Simulation summary

Q: What does HSE06+BSE give for Gd1 La1 O3 (P63/mmc, #194)?
A: The refractive index at 589 nm with excitons is 2.018.